Relaxed structures from a DFT study of Hf(N(CH3)2)(NH2)Cp adsorbed on Hf/N-terminated HfN(100)

They can include metastable forms and reference structures, such as a clean host or a free molecule. Learned potentials proposed many of the starting structures, and made any amorphous part.

A slab (C7H13Hf61N62), relaxed in rev-vdW-DF2 with the first 60 atoms held:
143
Lattice="13.205 0 0 -6.2141 11.6514 0 0 0 25" pbc="T T F"
N 0.01 0 6
Hf 8.166 0.388 6
N 3.117 0.777 6
Hf 11.273 1.165 6
N 6.224 1.554 6
Hf 1.175 1.942 6
N 9.331 2.33 6
Hf 4.282 2.719 6
N -0.767 3.107 6
Hf 7.389 3.495 6
N 2.34 3.884 6
Hf 10.496 4.272 6
N 5.447 4.661 6
Hf 0.398 5.049 6
N 8.554 5.437 6
Hf 3.505 5.826 6
N -1.544 6.214 6
Hf 6.613 6.603 6
N 1.563 6.991 6
Hf -3.485 7.379 6
N 4.671 7.768 6
Hf -0.378 8.156 6
N 7.778 8.544 6
Hf 2.729 8.933 6
N -2.32 9.321 6
Hf 5.836 9.71 6
N 0.787 10.098 6
Hf -4.262 10.486 6
N 3.894 10.875 6
Hf -1.155 11.263 6
Hf 0.01 0 8.265
N 8.166 0.388 8.265
Hf 3.117 0.777 8.265
N 11.273 1.165 8.265
Hf 6.224 1.554 8.265
N 1.175 1.942 8.265
Hf 9.331 2.33 8.265
N 4.282 2.719 8.265
Hf -0.767 3.107 8.265
N 7.389 3.495 8.265
Hf 2.34 3.884 8.265
N 10.496 4.272 8.265
Hf 5.447 4.661 8.265
N 0.398 5.049 8.265
Hf 8.554 5.437 8.265
N 3.505 5.826 8.265
Hf -1.544 6.214 8.265
N 6.613 6.603 8.265
Hf 1.563 6.991 8.265
N -3.485 7.379 8.265
Hf 4.671 7.768 8.265
N -0.378 8.156 8.265
Hf 7.778 8.544 8.265
N 2.729 8.933 8.265
Hf -2.32 9.321 8.265
N 5.836 9.71 8.265
Hf 0.787 10.098 8.265
N -4.262 10.486 8.265
Hf 3.894 10.875 8.265
N -1.155 11.263 8.265
Hf 8.173 0.392 10.528
Hf 11.273 1.174 10.525
Hf 1.17 1.939 10.53
Hf 4.28 2.711 10.525
Hf 7.407 3.502 10.528
Hf 0.381 5.043 10.527
Hf 3.506 5.825 10.525
Hf 6.625 6.589 10.524
Hf -3.48 7.35 10.528
Hf -0.385 8.137 10.53
Hf 2.728 8.932 10.526
Hf 5.833 9.702 10.524
Hf -4.26 10.482 10.528
Hf -1.153 11.26 10.531
N 3.118 0.772 10.561
N 6.231 1.557 10.575
N 9.337 2.34 10.602
N -0.775 3.113 10.598
N 2.335 3.883 10.57
Hf 10.495 4.284 10.639
N 5.45 4.654 10.566
N 8.546 5.439 10.565
N -1.539 6.217 10.564
N 1.56 6.984 10.56
N 4.676 7.761 10.568
N 7.783 8.533 10.57
N -2.323 9.307 10.566
N 0.783 10.093 10.571
N 3.897 10.877 10.564
N -6.208 11.646 10.564
Hf 3.115 0.767 12.717
Hf 6.208 1.542 12.724
Hf 2.356 3.875 12.715
Hf 5.434 4.654 12.709
Hf 1.578 6.99 12.707
Hf 4.665 7.763 12.715
Hf 7.77 8.549 12.709
Hf -2.32 9.332 12.709
Hf 0.793 10.097 12.716
Hf 3.902 10.85 12.714
Hf -6.193 11.627 12.712
N 11.286 1.115 12.805
Hf 9.326 2.286 12.802
Hf -0.73 3.064 12.798
N 7.358 3.479 12.808
N 10.495 4.287 12.839
N 0.439 5.051 12.788
N 6.594 6.604 12.813
N -3.488 7.387 12.817
N -0.366 8.164 12.827
N 8.169 0.378 12.868
N 1.183 1.927 12.874
N 4.284 2.708 12.856
Hf 8.537 5.431 12.874
N 3.505 5.818 12.86
Hf -1.526 6.209 12.875
N 2.727 8.926 12.859
N 5.838 9.696 12.856
N -4.257 10.473 12.864
N -1.151 11.252 12.861
Hf 10.559 4.176 15.075
N 8.61 5.276 15.094
N -1.525 6.168 15.154
H -3.168 7.511 15.325
H 0.35 5.194 15.367
H 11.865 1.289 15.52
H 7.852 4.689 15.457
H 0.41 6.982 15.54
H 8.6 6.129 15.664
H -1.58 8.225 15.698
C -0.188 6.068 15.761
C -2.199 7.307 15.797
H 9.197 1.391 15.937
C 11.345 2.037 16.113
C 9.931 2.103 16.309
C -1.261 3.078 16.867
H -0.195 3.287 16.919
H -0.247 5.987 16.864
H -2.35 7.138 16.883
C 9.674 3.195 17.189
C 10.914 3.798 17.533
H 8.695 3.503 17.551
H -2.155 4.649 18.197

A slab (C7H13Hf61N62), relaxed in rev-vdW-DF2 with the first 60 atoms held:
143
Lattice="13.205 0 0 -6.2141 11.6514 0 0 0 25" pbc="T T F"
N 0.01 0 6
Hf 8.166 0.388 6
N 3.117 0.777 6
Hf 11.273 1.165 6
N 6.224 1.554 6
Hf 1.175 1.942 6
N 9.331 2.33 6
Hf 4.282 2.719 6
N -0.767 3.107 6
Hf 7.389 3.495 6
N 2.34 3.884 6
Hf 10.496 4.272 6
N 5.447 4.661 6
Hf 0.398 5.049 6
N 8.554 5.437 6
Hf 3.505 5.826 6
N -1.544 6.214 6
Hf 6.613 6.603 6
N 1.563 6.991 6
Hf -3.485 7.379 6
N 4.671 7.768 6
Hf -0.378 8.156 6
N 7.778 8.544 6
Hf 2.729 8.933 6
N -2.32 9.321 6
Hf 5.836 9.71 6
N 0.787 10.098 6
Hf -4.262 10.486 6
N 3.894 10.875 6
Hf -1.155 11.263 6
Hf 0.01 0 8.265
N 8.166 0.388 8.265
Hf 3.117 0.777 8.265
N 11.273 1.165 8.265
Hf 6.224 1.554 8.265
N 1.175 1.942 8.265
Hf 9.331 2.33 8.265
N 4.282 2.719 8.265
Hf -0.767 3.107 8.265
N 7.389 3.495 8.265
Hf 2.34 3.884 8.265
N 10.496 4.272 8.265
Hf 5.447 4.661 8.265
N 0.398 5.049 8.265
Hf 8.554 5.437 8.265
N 3.505 5.826 8.265
Hf -1.544 6.214 8.265
N 6.613 6.603 8.265
Hf 1.563 6.991 8.265
N -3.485 7.379 8.265
Hf 4.671 7.768 8.265
N -0.378 8.156 8.265
Hf 7.778 8.544 8.265
N 2.729 8.933 8.265
Hf -2.32 9.321 8.265
N 5.836 9.71 8.265
Hf 0.787 10.098 8.265
N -4.262 10.486 8.265
Hf 3.894 10.875 8.265
N -1.155 11.263 8.265
Hf 8.184 0.395 10.528
Hf 1.159 1.937 10.527
Hf 4.283 2.717 10.527
Hf 7.404 3.481 10.529
Hf 10.504 4.244 10.528
Hf 0.392 5.031 10.524
Hf 3.507 5.824 10.525
Hf 6.612 6.595 10.526
Hf -3.483 7.376 10.529
Hf -0.378 8.155 10.528
Hf 2.736 8.936 10.525
Hf 5.835 9.718 10.525
Hf -4.267 10.485 10.534
Hf -1.159 11.257 10.527
N 0.003 0.005 10.602
N 3.11 0.776 10.576
Hf 11.269 1.177 10.638
N 6.228 1.547 10.562
N 9.323 2.332 10.565
N -0.761 3.11 10.564
N 2.337 3.878 10.564
N 5.454 4.653 10.565
N 8.562 5.425 10.568
N -1.545 6.202 10.569
N 1.56 6.985 10.571
N 4.676 7.769 10.562
N 7.775 8.54 10.565
N -2.321 9.318 10.563
N 0.792 10.102 10.57
N 3.9 10.886 10.597
Hf 3.13 0.772 12.723
Hf 6.214 1.547 12.707
Hf 2.358 3.885 12.71
Hf 5.444 4.655 12.713
Hf 8.55 5.44 12.708
Hf -1.542 6.228 12.71
Hf 1.572 6.99 12.717
Hf 4.678 7.739 12.711
Hf 7.786 8.52 12.713
Hf -2.322 9.312 12.719
Hf 0.769 10.084 12.716
N 8.13 0.37 12.79
N 11.271 1.18 12.835
N 1.21 1.942 12.808
N 7.374 3.494 12.83
N 10.498 4.282 12.819
N 0.412 5.06 12.808
N 5.849 9.661 12.807
Hf 3.882 10.821 12.795
Hf -6.179 11.612 12.803
Hf 9.319 2.317 12.878
N 4.284 2.711 12.859
Hf -0.749 3.113 12.871
N 3.504 5.818 12.858
N 6.616 6.588 12.858
N -3.481 7.367 12.866
N -0.375 8.146 12.858
N 2.73 8.919 12.867
N -4.258 10.474 12.873
N -1.153 11.253 12.861
Hf 11.271 1.062 15.069
N -0.726 2.943 15.094
N 9.335 2.275 15.155
H 10.157 4.231 15.332
H 8.138 0.533 15.37
H 0.223 2.786 15.449
H 7.245 2.082 15.545
H 4.98 9.545 15.52
H -1.119 3.698 15.667
H 8.421 4.115 15.711
H 7.447 10.646 15.706
C 8.204 1.557 15.764
C 9.398 3.594 15.804
C 5.233 10.444 16.078
C 6.534 11.038 16.152
H 8.297 1.512 16.867
H 9.616 3.51 16.889
C 4.368 11.175 16.933
C 12.661 0.485 17.058
H 3.313 10.966 17.092
H 0.278 1.139 17.343
C 11.327 0.571 17.539
H 10.947 1.304 18.247

A slab (C7H13Hf61N62), relaxed in rev-vdW-DF2 with the first 60 atoms held:
143
Lattice="13.205 0 0 -6.2141 11.6514 0 0 0 25" pbc="T T F"
N 0.01 0 6
Hf 8.166 0.388 6
N 3.117 0.777 6
Hf 11.273 1.165 6
N 6.224 1.554 6
Hf 1.175 1.942 6
N 9.331 2.33 6
Hf 4.282 2.719 6
N -0.767 3.107 6
Hf 7.389 3.495 6
N 2.34 3.884 6
Hf 10.496 4.272 6
N 5.447 4.661 6
Hf 0.398 5.049 6
N 8.554 5.437 6
Hf 3.505 5.826 6
N -1.544 6.214 6
Hf 6.613 6.603 6
N 1.563 6.991 6
Hf -3.485 7.379 6
N 4.671 7.768 6
Hf -0.378 8.156 6
N 7.778 8.544 6
Hf 2.729 8.933 6
N -2.32 9.321 6
Hf 5.836 9.71 6
N 0.787 10.098 6
Hf -4.262 10.486 6
N 3.894 10.875 6
Hf -1.155 11.263 6
Hf 0.01 0 8.265
N 8.166 0.388 8.265
Hf 3.117 0.777 8.265
N 11.273 1.165 8.265
Hf 6.224 1.554 8.265
N 1.175 1.942 8.265
Hf 9.331 2.33 8.265
N 4.282 2.719 8.265
Hf -0.767 3.107 8.265
N 7.389 3.495 8.265
Hf 2.34 3.884 8.265
N 10.496 4.272 8.265
Hf 5.447 4.661 8.265
N 0.398 5.049 8.265
Hf 8.554 5.437 8.265
N 3.505 5.826 8.265
Hf -1.544 6.214 8.265
N 6.613 6.603 8.265
Hf 1.563 6.991 8.265
N -3.485 7.379 8.265
Hf 4.671 7.768 8.265
N -0.378 8.156 8.265
Hf 7.778 8.544 8.265
N 2.729 8.933 8.265
Hf -2.32 9.321 8.265
N 5.836 9.71 8.265
Hf 0.787 10.098 8.265
N -4.262 10.486 8.265
Hf 3.894 10.875 8.265
N -1.155 11.263 8.265
Hf 8.173 0.392 10.524
Hf 11.273 1.173 10.525
Hf 1.17 1.94 10.533
Hf 4.278 2.713 10.527
Hf 7.407 3.502 10.528
Hf 0.382 5.044 10.527
Hf 3.506 5.824 10.527
Hf 6.628 6.588 10.529
Hf -3.478 7.351 10.528
Hf -0.385 8.138 10.524
Hf 2.73 8.931 10.524
Hf 5.836 9.701 10.526
Hf -4.259 10.483 10.529
Hf -1.155 11.262 10.528
N 3.116 0.774 10.562
N 6.23 1.558 10.57
N 9.338 2.341 10.597
N -0.774 3.112 10.603
N 2.333 3.884 10.576
Hf 10.493 4.284 10.639
N 5.451 4.654 10.562
N 8.547 5.439 10.565
N -1.538 6.217 10.564
N 1.561 6.985 10.564
N 4.678 7.76 10.565
N 7.785 8.532 10.568
N -2.322 9.309 10.568
N 0.783 10.092 10.571
N 3.899 10.876 10.562
N -6.207 11.647 10.566
Hf 3.116 0.768 12.719
Hf 6.207 1.54 12.716
Hf 2.353 3.879 12.723
Hf 5.437 4.654 12.707
Hf 1.581 6.992 12.709
Hf 4.667 7.762 12.713
Hf 7.774 8.547 12.708
Hf -2.318 9.335 12.71
Hf 0.795 10.097 12.717
Hf 3.901 10.846 12.712
Hf -6.196 11.628 12.715
N 11.287 1.115 12.805
Hf 9.319 2.277 12.796
Hf -0.741 3.069 12.804
N 7.353 3.477 12.79
N 10.494 4.287 12.838
N 0.434 5.05 12.807
N 6.597 6.601 12.83
N -3.483 7.388 12.818
N -0.365 8.167 12.808
N 8.167 0.375 12.867
N 1.179 1.93 12.874
N 4.285 2.709 12.861
Hf 8.542 5.423 12.877
N 3.507 5.818 12.859
Hf -1.525 6.219 12.872
N 2.727 8.926 12.858
N 5.839 9.695 12.858
N -4.257 10.474 12.866
N -1.151 11.253 12.858
Hf 10.493 4.162 15.075
N -1.508 6.047 15.095
N 8.561 5.386 15.153
H -3.821 7.342 15.328
H 7.361 3.647 15.364
H 10.629 0.996 15.522
H 6.473 5.199 15.549
H -0.56 5.884 15.45
H -1.897 6.804 15.668
H 7.648 7.227 15.706
C 7.43 4.669 15.762
C 8.625 6.706 15.801
H -0.23 2.285 15.898
C 10.768 1.901 16.109
C -1.2 2.594 16.284
C 9.78 2.563 16.882
H 7.526 4.619 16.865
H 8.842 6.624 16.886
H 8.735 2.271 16.953
C -1.444 3.686 17.167
C 10.388 3.669 17.535
H -0.701 4.401 17.515
H 9.896 4.369 18.206
